Calculated properties

crystal  symmetry  system  theory  remark  result
adsorbate-free InP(110)  -  etch step SF6(g) → 2 F (each on 1 In) + SF4 (near the surface, with no covalent bond to it) (SF6 breaking its S-F bond), simulation cell with a 1.47 nm² cross-section parallel to the surface  RPBE//r²SCAN+rVV10  not checked against measurements  adsorption energy E_ads prior to reaction, with negative values for exothermic adsorption 0.19 eV
alpha-quartz SiO2  P3221  copper-zirconium pair (Cu_i–Zr_Si), charge +1, atom: Cu with 4 O at 2.03 to 2.14 Å, part of the defect  r²SCAN  -  net Bader charge on Cu in the ground state 0.74 e
the reaction Al(CH3)2Cl* → Al(CH3)Cl* + CH3* on Al/Ni-terminated NiAl(110) precovered with 1.2 iPr-amd per nm²  -  1.64 nm² cell, iPr-amd: N,N'-diisopropylacetamidinate  rev-vdW-DF2  the barrier may be too high, as the path starts above the reactants' lowest state; the saddle has no imaginary mode on a rigid slab  length of the breaking Al-C bond in the transition state 3.02 Å; net adsorbate charge at the transition state from Bader analysis 0.01 e; ΔZPE‡ (forward) -0.03 eV
oxidation of the Ge–Ge bond in the Ge model cluster Ge(OH)F2-GeH3 by aqueous H2O2  -  1 M etchant, +3 explicit H2O, multi-step oxidation  LC-ωPBE-D3(BJ)/SMD//B3LYP-D4  this method missed its lab check; B3LYP-D4 and ωB97M-V disagree, so the saddle may be misplaced; a lower path may exist; ωB97M-V's barriers for Ge and SiGe are far above those from measured etch rates  Gibbs free energy barrier at 25 °C (largest rise from the reactants or any preceding minimum) 144.2 kJ mol⁻¹; lg(k/s⁻¹) per bond from Eyring theory at 25 °C and c(etchant) = 1 mol/L -12.5
amorphous ternary oxide containing indium and gallium in a mole ratio of 2 to 1  -  12 non-hydroxyl O atoms (those within 4 Å of the defect) at interstitial H (charge -1; as a hydroxyl; nearest metals In at 2.4 Å, In at 2.5 Å, In at 2.5 Å, In at 2.9 Å and Ga at 3.2 Å)  r²SCAN  not checked against measurements; a learned potential made the glass; it may ionize in a larger cell; metals trap two of the electrons, and in HSE06 such forms are almost never as stable as charge +1; includes a lasting rearrangement of the glass; without the cell's charged background, about 0.2 eV higher per unit of positive charge  mean initial-state O 1s core-level shift (CLS) in binding energy vs. the same atoms without the defect 0.02 eV
gas-phase abstraction Sc(N(CH3)2)3 + OH → Sc(CH3NCH2)(N(CH3)2)2 + H2O  -  -  transition-state theory with Eckart tunneling on PBE0-D3(BJ)//ωB97X-D3(BJ)  not checked against measurements; in ωB97M-V at 300 °C it's limited by collisions, so only an upper bound; overstated, as the saddle lies below the reactants; the pair may be trapped as a complex  log10 k_HPL at 100 °C (k in cm³/molecule/s) -9.3; log10 k_HPL at 200 °C (k in cm³/molecule/s) -9.2; log10 k_HPL at 300 °C (k in cm³/molecule/s) -9.2; log10 k_HPL at 400 °C (k in cm³/molecule/s) -9.1
CoSi growth by thermal ALD on mixed Co/Si-terminated CoSi(100) with the pulse sequence Co(C5H5)(CO)2–SiHCl3–H2  -  doses: 10 Pa for 2 s then 100 Pa for 10 s then 100 Pa for 10 s, with 5 s purges  a mean-field microkinetic model on RPBE//rev-vdW-DF2 (worse than guessing on published processes)  this model missed its lab check; growth from the precursor alone may be false; the model has no sink for the precursor's carbon, so any that stays limits growth; some by-products' volatility is assumed; no growth of CoSi; that may be false, as this functional puts deposition too far uphill; not yet steady  net per-cycle Co growth at 200 °C 0.12 atoms/nm²; net per-cycle Si growth at 200 °C 0.11 atoms/nm²
silicon-rich hydrogenated amorphous silicon nitride (SiN:H) with 13% H (modelled as Si52N56H16)  -  reaction Si-Si + H2 → Si-H + H-Si of one molecule with one Si-Si bond, at one 2.37 Å bond picked for a low product, with the attacked Si bonded to 3 N and 1 Si, and the leaving Si to 3 N and 1 Si at angles of 98°, 98° and 117° to the bond  transition-state theory on r²SCAN+rVV10  not checked against measurements; the glass is a bond-switching model; the highest of 2 saddles; no tunnelling or back reaction  log10(A/s⁻¹) at 25 °C (ZPE term included in A) 9.3; log10 of the first-order rate constant in s⁻¹ at 400 °C for a molecule adjacent to the bond -13.4; log10 of the reaction rate per bond in s⁻¹ at 400 °C, in equilibrium with the gas at 1 bar -18.0; log10(A/s⁻¹) at 400 °C (ZPE term included in A) 10.2; log10 of the first-order rate constant in s⁻¹ at 900 °C for a molecule adjacent to the bond -3.2; log10 of the reaction rate per bond in s⁻¹ at 900 °C, in equilibrium with the gas at 1 bar -7.6
amorphous ternary oxide containing gallium and zinc in a mole ratio of 1 to 2  -  O atom (bonded to 1 Ga and 3 Zn; 2.99 Å from the defect) at interstitial H (charge -1; as a hydroxyl; nearest metals Zn at 2.2 Å, Zn at 2.4 Å, Zn at 2.4 Å, Zn at 2.5 Å and Zn at 2.6 Å)  r²SCAN  not checked against measurements; a learned potential made the glass; metals trap two of the electrons, and in HSE06 such forms are almost never as stable as charge +1; includes a lasting rearrangement of the glass; without the cell's charged background, about 0.2 eV higher per unit of positive charge; with the core hole its sign may differ  initial-state O 1s core-level shift (CLS) from the mean O binding energy in the defect-free film 0.34 eV; O 1s binding energy shift without final-state effects, relative to the same atom in the absence of the defect 0.01 eV
amorphous ternary oxide containing indium and gallium in a mole ratio of 1 to 1  -  O atom (bonded to 3 Ga at 1.84 to 1.94 Å), defect-free, melt-quenched sample 5  r²SCAN with semicore states  such values missed their lab check; a learned potential made the glass  C_Q (e²qQ/h) of ¹⁷O 5.91 MHz
single Co adatom on bare rutile TiO2(110)  -  non-reacted adsorption configuration  HSE06+D3(BJ)//r²SCAN+rVV10  the same calculation in r2SCAN+rVV10 missed its lab check; an atom lies within the surface; another search's cluster is lower in this method; the program warned about an electronic state; depends on the slab's thickness  −E_ads, relative to the free atom (positive for stable adsorption) 2.13 eV
elementary step NiCl2(ads) + Al(ads) → AlCl(ads) + NiCl(ads) on the Al-terminated (10-11) surface of Ni2Al3  -  -  rev-vdW-DF2  this method puts whole depositions too far uphill  ΔE_rxn (species adsorbed separately) 0.08 eV
MoP  P-6m2  vacancy-mediated cadmium diffusion, at a P lattice site with a paired P vacancy, rich limits bounded by the pure elements or by spontaneously forming vacancies, no competing compounds included  PBEsol on r²SCAN geometries  the same calculation in r2SCAN missed its lab check; diffusion in real samples may be far faster  diffusion activation energy at the equilibrium vacancy concentration under Mo-rich conditions 3.45 eV; diffusion activation energy at the equilibrium vacancy concentration under P-rich conditions 4.97 eV
clean (-111) facet of m-ZrO2  -  band of the umbrella of CH3 bonded to N (mixed with the antisymmetric deformation of CH3 bonded to N; antisymmetric deformation of CH3 bonded to Si; 2 modes per cell) at the reacting site after the step SiMe3(NMe2) → SiMe3* + NMe2*, cell covering 1.3 square nanometres  PBEsol  not checked against measurements; the product may have lower forms; rough, from few k-points  I_IR per cell (in-plane, x + y) 5.3 km/mol
intermediate 1 in the cleavage of the Si-Si bond of Si(SiH3)2(OH)-SiH3, a cluster model of silicon, by OH⁻ in water  -  2 further explicit waters, etchant at 1 mol/L, associative path; at this point: adduct  B3LYP-D4/C-PCM  -  distance between the central Si and the leaving Si 2.826 Å
one rhodium atom incorporated on the iridium sublattice of IrAl at 2.3 Å below the Al/Ir-terminated (110) face  -  -  rev-vdW-DF2  -  vertical offset of Rh above the highest atoms of the clean substrate -2.34 Å; off-site relaxation distance of rhodium 0.00 Å; closest rhodium–aluminum contact distance 2.53 Å; closest rhodium–iridium contact distance 2.98 Å; Bader net atomic charge Q(Rh) -1.44 e; largest host-lattice atomic displacement u_max 0.01 Å